Calculations on a chlorine dopant on an oxygen site in lutetium niobate (space group P2/c) (4g site at (0.25, 0.07, 0.59)) with r²SCAN with HSE06 band edges (remark: further charges may be stable) yield a (+/0) thermodynamic transition level below the conduction band edge of 0.87 eV. With HSE06 hybrid DFT, we obtain for a nitrogen dopant on a tellurium site in Bi3 Sb1 Te6 (space group R-3m) (6c (0, 0, 0.21)) a (0/-) thermodynamic transition level below the conduction band edge of 0.74 eV.